## Ca4Ag2Ga [R-3m], (10-11)-oriented surface, 8.8 Å film
DFT (LDA) results
density of states N(E) averaged over approximately EF ± 0.2 eV: 0.526 states/eV per atom

## Al2TeS [P4/mmm]
vdW-DF-cx results
density of states N(E) averaged over approximately EF ± 0.4 eV: 0.351 states/eV per atom
energy relative to the composition-weighted average of AlTe and AlS in their Fm-3m forms: 106.4 meV per atom

## Ba3SiCl2 [Immm]
DFT-HSE06 results
computed width of the largest electronic gap close to EF: 0.201 eV
computed HOMO-LUMO gap: 0.201 eV

## La2Cu3ZnAl4 [P-4m2], neutral lanthanum monovacancy, 30-atom cell
DFT-PBEsol results
density of states N(E) averaged over approximately EF ± 0.4 eV: 0.556 states/eV per atom

## ScZr2In3 [Cmmm]
DFT-r2SCAN results
volume: 22.0 Å3/atom

## La2Rh3Ge [P63/mmc], (10-10)-oriented surface, 9.7 Å film
HISS results
work function Φ: 2.80 eV

## Cu2Si [P-62m], neutral copper monovacancy (12-fold site), 27-atom cell, Si-rich
r2SCAN+D4 results
defect formation enthalpy ΔHf: 0.30 eV

## Pt2Ag3 [R-3m], substitutional zinc impurity at the silver site (next to 6 Ag and 6 Pt), 1 in 21
DFT-r2SCAN results
density of states N(E) averaged over approximately EF ± 0.4 eV: 0.370 states/eV per atom

## Sn4S5Te3 [P3m1]
r2SCAN+D3(BJ) results
lattice parameter along the a axis: 3.818 Å
unit cell dimension c: 24.94 Å

## Mg3HgSe4 [P-43m], substitutional arsenic impurity at the selenium site, 1 in 16
DFT-r2SCAN results
lattice parameter along the a axis: 6.008 Å
average nearest-neighbor distance at the 4-coordinate dopant site: 2.578 Å
atomic volume change ΔΩ/Ω0: 0.269 %

## Al4AsSb3 [P3m1], (11-20) surface, 6.4 Å film
DFT-HSE06 results
ionization potential (IP): 5.51 eV

## LaSi, (001) film, about 12 Å thick
DFT-PBEsol results
work function Φ: 3.20 eV